Task: estimate the HSE06 result for the lithium ruthenium nitride Li6RuN4 (P42/nmc).
Answer: calculated VBM–CBM gap 1.5 eV